Calculated properties

amorphous In-Ga-Zn-O (In:Ga:Zn = 5:1:3), O atom (bonded to 2 In, 1 Ga and 1 Zn; 3.52 Å from the defect) at interstitial H (charge +1; as a hydroxyl; nearest metals Zn at 2.4 Å, In at 2.7 Å, Ga at 2.8 Å, In at 2.8 Å and Zn at 3.0 Å) by DFT (r2SCAN) (remark: not checked against measurements; a learned potential made the glass; without the cell's charged background, about 0.2 eV higher per unit of positive charge; with the core hole its sign may differ) => initial-state O 1s binding-energy shift (relative to its element's mean in the defect-free film) 0.25 eV, initial-state O 1s binding-energy shift (relative to the same atom without the defect) 0.37 eV
amorphous Ga2O3, O atom (of a hydroxyl; neighbours Ga at 1.90 Å (which has 4 O), Ga at 1.91 Å (5 O); H at 1.014 Å; 1.01 Å from the defect) at an O vacancy holding two H (charge +2; as one H on metal and a hydroxyl; the missing O was bonded to 4 Ga; nearest metals Ga at 1.8 Å, Ga at 2.1 Å, Ga at 2.2 Å, Ga at 2.4 Å and Ga at 3.3 Å) by DFT (r2SCAN) (remark: not checked against measurements; a learned potential made the glass; without the cell's charged background, about 0.2 eV higher per unit of positive charge; with the core hole its sign may differ) => initial-state O 1s binding-energy shift (relative to its element's mean in the defect-free film) 1.18 eV, initial-state O 1s binding-energy shift (relative to the same atom without the defect) 1.38 eV
InGaZnO4 in the amorphous phase, O atom (bonded to 2 In and 1 Ga; 1.41 Å from the defect) at an O vacancy holding two H (charge +2; as one H on metal and a hydroxyl; the missing O was bonded to 3 In; nearest metals In at 2.0 Å, In at 2.1 Å, In at 2.3 Å, Zn at 3.1 Å and In at 3.2 Å) by DFT (r2SCAN) (remark: not checked against measurements; a learned potential made the glass; without the cell's charged background, about 0.2 eV higher per unit of positive charge; with the core hole its sign may differ) => initial-state O 1s binding-energy shift (relative to its element's mean in the defect-free film) 0.18 eV, initial-state O 1s binding-energy shift (relative to the same atom without the defect) 0.38 eV
amorphous In-Ga-Zn-O (In:Ga:Zn = 4:1:1), O atom (bonded to 2 Ga and 1 Zn; 3.52 Å from the defect) at interstitial H (charge +1; as a hydroxyl; nearest metals In at 2.7 Å, In at 2.8 Å, In at 2.9 Å, In at 3.0 Å and In at 3.1 Å) by DFT (r2SCAN) (remark: not checked against measurements; a learned potential made the glass; includes a lasting rearrangement of the glass; without the cell's charged background, about 0.2 eV higher per unit of positive charge; with the core hole its sign may differ) => initial-state O 1s binding-energy shift (relative to its element's mean in the defect-free film) 0.23 eV, initial-state O 1s binding-energy shift (relative to the same atom without the defect) -0.04 eV
amorphous In-Ga-Zn-O (In:Ga:Zn = 1:1:2), O atom (bonded to 1 Ga and 3 Zn; 3.96 Å from the defect) at interstitial H (charge +1; as a hydroxyl; nearest metals Ga at 2.3 Å, Zn at 2.4 Å, Zn at 2.5 Å, Zn at 2.6 Å and In at 3.1 Å) by DFT (r2SCAN) (remark: not checked against measurements; a learned potential made the glass; without the cell's charged background, about 0.2 eV higher per unit of positive charge; with the core hole its sign may differ) => initial-state O 1s binding-energy shift (relative to its element's mean in the defect-free film) -0.07 eV, initial-state O 1s binding-energy shift (relative to the same atom without the defect) 0.10 eV
amorphous In-Ga-Zn-O (In:Ga:Zn = 10:1:1), O atom (of a hydroxyl; neighbours In at 2.18 Å (which has 5 O), In at 2.19 Å (5 O); H at 0.982 Å; 0.98 Å from the defect) at interstitial H (charge +1; as a hydroxyl; nearest metals In at 2.6 Å, In at 2.6 Å, In at 3.0 Å, In at 3.1 Å and In at 3.2 Å) by DFT (r2SCAN) (remark: not checked against measurements; a learned potential made the glass; includes a lasting rearrangement of the glass; without the cell's charged background, about 0.2 eV higher per unit of positive charge; with the core hole its sign may differ) => initial-state O 1s binding-energy shift (relative to its element's mean in the defect-free film) 0.33 eV, initial-state O 1s binding-energy shift (relative to the same atom without the defect) 0.59 eV
amorphous In-Ga-Zn-O (In:Ga:Zn = 1:1:4), O atom (bonded to 1 In and 3 Zn; 3.14 Å from the defect) at interstitial H (charge -1; as H on metal; nearest metals In at 1.8 Å, In at 2.0 Å, Zn at 3.0 Å, Zn at 3.0 Å and Zn at 3.2 Å) by DFT (r2SCAN) (remark: not checked against measurements; a learned potential made the glass; usually not the lowest form at this charge; includes a lasting rearrangement of the glass; without the cell's charged background, about 0.2 eV higher per unit of positive charge; with the core hole its sign may differ) => initial-state O 1s binding-energy shift (relative to its element's mean in the defect-free film) -0.35 eV, initial-state O 1s binding-energy shift (relative to the same atom without the defect) -0.28 eV
amorphous In-Ga-Zn-O (In:Ga:Zn = 2:1:1), O atom (neighbours Ga at 1.92 Å (which has 6 O), In at 2.01 Å (5 O), In at 2.06 Å (4 O); 3.33 Å from the defect) at an O vacancy holding one H (charge -1; as H on metal; the missing O was bonded to 3 In and 1 Zn; nearest metals Zn at 1.9 Å, In at 2.2 Å, In at 2.2 Å, In at 2.8 Å and Zn at 3.5 Å) by DFT (r2SCAN) (remark: not checked against measurements; a learned potential made the glass; it may ionize in a larger cell; metals trap two of the electrons, and in HSE06 such forms are almost never as stable as charge +1; without the cell's charged background, about 0.2 eV higher per unit of positive charge; with the core hole its sign may differ) => initial-state O 1s binding-energy shift (relative to its element's mean in the defect-free film) -0.25 eV, initial-state O 1s binding-energy shift (relative to the same atom without the defect) -0.21 eV